First-principles data

Formula  Space group  Case  Method  Remark  Result  measured
perovskite KNbO3  -  (001) film at +1% biaxial strain, space group Amm2, pseudocubic axes a ≤ b, single domain at 0 K and fixed strain  r2SCAN+rVV10 with PBEsol's Born charges and ε∞  this method missed its lab check; functionals disagree over twofold along one direction; the cell is polar, so this may be a frozen ferroelectric's response  average static dielectric constant 166; zero-frequency dielectric constant for E ⊥ film plane 449; a-axis static dielectric constant 24.9; b-axis static k value 24.9; static ε_r along c 449  -
reaction O2* → 2 O* on Ni/Si-terminated NiSi(010) (axes b < a < c)  -  -  rev-vdW-DF2  not checked against measurements  reaction energy relative to isolated adsorbed species, without coadsorbate interactions -4.03 eV  -
rutile cell of 8 TiO2 formula units in which 1 Ga and 1 P occupy Ti sites  -  lowest-energy ordering found, stress-free lattice, symmetry P1, ideal rutile axes chosen so that a ≤ b, single domain, mechanically clamped response at 0 K  PBEsol  the same calculation in r2SCAN+rVV10 missed its lab check; functionals give different space groups; the cell is polar, so this may be a frozen ferroelectric's response; undoped rutile TiO2 comes out much too soft  average static dielectric constant 83.4; a-axis static dielectric constant 80.6; b-axis static k value 88.6; static ε_r along c 81.0  -
CO on an initially clean (110) surface of GaAs  -  intact molecule, surface coverage 0.74 nm^-2  ωB97M-V//r2SCAN+rVV10  the same calculation in r2SCAN+rVV10 missed its lab check  electronic adsorption energy ΔE_ads, exothermic negative -0.33 eV  -
gas-phase electron-impact dissociative ionization OsH + e⁻ → H⁺ + Os + 2e⁻  -  -  ωB97M-V//ωB97X-D3(BJ)  not checked against measurements  thermochemical reaction threshold ΔE(0 K) 16.04 eV  -
adsorbed AlBr on the Al-terminated γ-TiAl(110) surface  -  -  rev-vdW-DF2  -  change in zero-point energy upon adsorption 0.04 eV; net Bader charge of the adsorbate -0.35 e; ΔWF on adsorption, 1.37 nm² per adsorbate 0.29 eV; ω_max of the adsorbate (harmonic) 448 cm^-1  -
cubic Y2O3  Ia-3  interstitial Pd  HSE06  -  d_NN(Pd–O) at q = +4 2.03 angstrom; d_NN(Pd–O) at q = +3 2.06 angstrom; d_NN(Pd–O) at q = +2 2.25 angstrom; d_NN(Pd–O) at q = +1 2.27 angstrom; d_NN(Pd–O) at q = 0 1.99 angstrom; d_NN(Pd–O) at q = -2 2.41 angstrom  -
surface reaction Al(CH3)2* + TiF4* ⟶ Al(CH3)2F* + TiF3* on the Al-terminated Al3Ti(110) slab  -  -  harmonic transition-state theory on r2SCAN+rVV10//rev-vdW-DF2  the same calculation in rev-vdW-DF2 missed its lab check on barriers; the saddle has no imaginary mode on a rigid slab  log10 of the site-normalized forward rate constant in s⁻¹ at unit coverages, 200 °C 5.4; log10 of the site-normalized forward rate constant in s⁻¹ at unit coverages, 300 °C 6.7; log10 of the site-normalized forward rate constant in s⁻¹ at unit coverages, 400 °C 7.6  -
Ge  Fd-3m, no. 227  fully relaxed (001)[100] shear deformation  r2SCAN  -  smallest germanium–germanium separation at maximum stress between atoms that were neighbours at zero strain 2.43 angstrom; longest Ge–Ge bond length at peak stress (bonds as defined in the unstrained crystal) 2.56 angstrom  -
adsorbate-free monoclinic HfO2(-111) surface  -  ordered monolayer of the phosphonic acid C8H19O3P (R-PO(OH)2 → RPO3H* + H*, R = octyl, H* on a surface anion)  r2SCAN+rVV10 on rev-vdW-DF2 geometries  this kind of calculation missed its lab check; at one density or more, a proton has passed between the heads, so the equation gives their average form; at one density or more, protons moved, so the layer isn't quite the equation's product  preferred areal density based on per-molecule energy (2.29 versus 4.58) 2.29 molecules/nm²  -
CH2NCH2* fragmentation step giving CH2N* + CH2* on a TiN(100) slab with an N/Ti mixed termination  -  -  harmonic transition-state theory on rev-vdW-DF2  this method missed its lab check on barriers  log10 k_fwd (s⁻¹) at 200 °C -4.8; log10 k_fwd (s⁻¹) at 300 °C -1.5; log10 k_fwd (s⁻¹) at 400 °C 0.9; log10(k_rev/s⁻¹) at 300 °C, per site at unit coverages 6.0  -
bare W(110)  -  reaction HfCp(OMe)3 → Hf(C5H5)(OMe)2* + OMe* (HfCp(OMe)3 = (cyclopentadienyl)trimethoxohafnium) at a full inhibitor layer of bis(dimethylamino)dimethylsilane (bound by SiMe2(NMe2)2 → SiC4H12N* + C2H6N*; 1.3 per nm²), 1.48 nm² cell  r2SCAN+rVV10  not checked against measurements; the inhibitors move aside, over an unknown barrier  adsorbed-product state energy with respect to the isolated reactants 0.72 eV  -
2H-MoSe2  P63/mmc  H on Se's site  r2SCAN+rVV10 with HSE06 band edges  such peaks were too low in GaN; this method missed its lab check on levels  emission peak energy for radiative hole capture in charge state -1 0.79 eV  -
ZnTe (zinc telluride)  F-43m, no. 216  arsenic substituting for zinc (As_{Zn})  G0W0@r2SCAN + r2SCAN+rVV10 relaxation energies  spin-orbit coupling matters here, and is left out; a charge may not be stable; not converged with the cell's size; not checked against measurements  (+/0) level relative to the valence band maximum 1.45 eV; acceptor ionization energy (0/−) 1.56 eV; (−/3−) level relative to the valence band maximum 2.44 eV  ZnTe (F-43m): defect level above the valence band = 79 meV (for As, acceptor)
tetragonal rutile SnO2  -  rhodium substituting for tin (Rh_{Sn}), charge -1, atom: O with 2 Sn at 2.03 to 2.04 Å and 1 Rh at 2.05 Å, 2.1 Å from the defect  r2SCAN  -  ground-state Bader charge of O -1.19 e; O Bader charge variation ΔQ with respect to the perfect lattice 0.10 e  -
SiBCN glass (H atomic fraction 8%, model stoichiometry Si28B24N54C8H10)  -  one CO molecule, at one cell's bottleneck, in a ring of 3 Si, 4 B, 1 C and 6 N atoms, centred 1.56 Å from the nearest atom of the undisturbed glass, closest contact O to H 1.86 Å, at the transition state  r2SCAN+rVV10  the glass is a bond-switching model; for the intact gas, which may also react with the glass  net molecular charge (Bader) -0.10 e; guest molecule bond length 1.143 angstrom; largest shift in position of a host atom 0.59 angstrom; E_strain (glass) 0.55 eV  -
amorphous Al2O3 with 7.2 F per nm²  -  HfCl4 adsorbed, 1.11 nm² cell  optB88-vdW//r2SCAN+rVV10  not checked against measurements; includes a rearrangement of the surface; one patch of a glass that a learned potential made; the slab has a lower form  molecular ΔE_ads (negative for binding) -1.41 eV  -
CF3COOH on an otherwise clean Cu(111) surface  -  intact molecule, surface coverage 1.14 nm^-2  rev-vdW-DF2  the same calculation in r2SCAN+rVV10 missed its lab check  electronic adsorption energy ΔE_ads, exothermic negative -0.42 eV  -
freestanding ZrO2 membrane with (111) faces and 5 cation layers, derived from the monoclinic P21/c polymorph  -  5 H2O adsorbed on each surface per 49 Å² cell  r2SCAN+rVV10  not checked against measurements  mean bond distance from surface OH to its 2 neighbouring cations 2.15 angstrom; mean Bader charge of surface μ_2-OH -0.69 e; average charge from Bader analysis for surface H2O not attached to any cation -0.02 e; average metal–H2O bond length of surface μ_1-H2O 2.36 angstrom; mean net Bader charge of H2O attached to 1 cation at the surface 0.00 e  -
Cl–H bond scission of HCl* to Cl* + H* over Mo(110)  -  -  rev-vdW-DF2  not checked against measurements  reaction energy relative to isolated adsorbed species, without coadsorbate interactions -2.49 eV  -
amorphous indium gallium zinc oxide with an atomic ratio of In:Ga:Zn = 2:2:1  -  O atom (bonded to 2 In and 1 Ga; 3.69 Å from the defect) at interstitial H (charge +1; as a hydroxyl; nearest metals Ga at 2.3 Å, Ga at 2.5 Å, Zn at 2.6 Å, In at 2.7 Å and Zn at 3.2 Å)  r2SCAN  not checked against measurements; a learned potential made the glass; without the cell's charged background, about 0.2 eV higher per unit of positive charge; with the core hole its sign may differ  initial-state O 1s core-level binding energy shift relative to the O average in the defect-free film -0.07 eV; initial-state O 1s core-level shift (CLS) from the same atom's binding energy in the pristine structure 0.01 eV  -
the reaction IrF6* + AlH3* → IrF5* + AlH3F* on Ir(111)  -  -  harmonic transition-state theory on rev-vdW-DF2  this method missed its lab check on barriers; a bond is so stretched that an adsorbate may be little more than its pieces; the barrier may be far too high, as the path may not begin at the reactant's lowest pose  log10 of the site-normalized forward rate constant in s⁻¹ at unit coverages, 200 °C 8.3; log10 of the site-normalized forward rate constant in s⁻¹ at unit coverages, 300 °C 9.0; log10 of the site-normalized forward rate constant in s⁻¹ at unit coverages, 400 °C 9.5; log10(k_rev/s⁻¹) at 300 °C, per site at unit coverages -18.5  -
an isolated pair of neutral Al and Zn atoms  -  lowest electronic state found, spin-unrestricted  scalar-relativistic ωB97M-V  unlike r2SCAN's  difference between the numbers of majority- and minority-spin electrons at 1.5 Å 1  -
silicon (100) surface, 2×1 dimer reconstruction, with one hydrogen atom on each dimer atom  -  reaction Si-H* + RuCpEt(CO)2 → Si-RuEt(CO)2* + CpH (RuCpEt(CO)2 = dicarbonyl(cyclopentadienyl)(ethyl)ruthenium), 1.18 nm² surface unit cell, gas-phase pressure of 10 Pa  transition-state theory on optB88-vdW//r2SCAN+rVV10  not checked against measurements  E_a,des of the gaseous product at 250 °C (Arrhenius) 0.61 eV; common logarithm of k_des in s⁻¹ for the volatile product at 250 °C 11.8  -
amorphous indium gallium zinc oxide with an atomic ratio of In:Ga:Zn = 2:1:1  -  O atom (bonded to 2 In and 1 Zn; 2.73 Å from the defect) at an O vacancy (charge +2; the missing O was bonded to 3 In and 1 Zn; nearest metals In at 2.2 Å, In at 2.2 Å, In at 2.4 Å, Zn at 2.9 Å and In at 3.6 Å)  HSE06 on r2SCAN geometries  such values missed their lab check; a learned potential made the glass; includes a lasting rearrangement of the glass  ¹⁷O NMR quadrupolar coupling parameter C_Q 3.54 MHz  -
the gas-phase ion-pair formation e⁻ + TaO(OMe) → TaO⁻ + OCH3⁺ (rearranged) + e⁻  -  -  ωB97M-V//ωB97X-D3(BJ)  not checked against measurements; spin-contaminated  thermochemical reaction threshold ΔE(0 K) 10.93 eV  -
aqueous-phase scission of the germanium–silicon bond in GeHF2-SiH3 (a molecular model for SiGe) by the F⁻ ion  -  with 3 extra explicit water molecules and 1 M etchant, via an associative route  LC-ωPBE-D3(BJ)/SMD//B3LYP-D4  this method missed its lab check  ΔG_TS4 relative to the sum of the isolated reactants (transfer of 2 H, T = 25 °C) 145.3 kJ/mol; relative Gibbs energy of the post-reaction complex (25 °C, separated reactants as zero) -16.5 kJ/mol  -
clean Co(0001) surface  -  C atom (in C4H9S; bonded to 2 H and 2 C; one of 2 alike) of reacted BuSH (split into C4H9S (on Co) and H (on Co)), θ = 1.19 nm⁻²  r2SCAN ΔSCF on r2SCAN+rVV10 geometries  not checked against measurements; other products may be lower  initial-state part of the C 1s shift (relative to C bonded to 2 H and 2 C in gaseous BuSH, 1.52 and 1.53 Å from its heavy neighbours, after adding the adsorbate-free surface's work function) 0.74 eV  -
SiH2I2 adsorbate on a Si/Ti-terminated (131) slab of C54-type TiSi2 (bulk axes a < b < c)  -  -  optB88-vdW//rev-vdW-DF2  the same calculation in rev-vdW-DF2 missed its lab check; an adsorbate has partly split; some starts fell apart, so it may be short-lived  adsorbate binding energy (negative = attractive) -2.28 eV; E_f [HI(g)/SiH4(g)/H2(g) reference] -3.65 eV  -
polar orthorhombic (Pca21) Hf0.5Zr0.5O2 with Al on 12.5% of the cation sites and F on 6.25% of the anion sites  -  stress-free, one quasi-random Hf14Zr14Al4O60F4 cell  HSE06  not checked against measurements; a more distorted form of the stress-free polar phase is lower  orientationally averaged ε_∞ 4.26  -
Au_4 cluster on bare TaN(100) with a distorted cubic structure of the substrate  -  unreacted with the surface  r2SCAN+rVV10  this method missed its lab check; the thin slab's layers came apart, and that gain counts as binding; a larger cell may hold a lower, longer shape; the slab's magnetism may be an artefact; a soft, vacancy-free slab, unlike the real crystal  energy of the heaped or upright form less the flat-lying form 0.25 eV  -
NH⁻ formation through loss of neutral CH in DEA to gaseous HCNH  -  parent molecule: iminomethyl radical  PBE0-D3(BJ)//ωB97X-D3(BJ)  not checked against measurements  thermochemical reaction threshold ΔE(0 K) 6.89 eV  -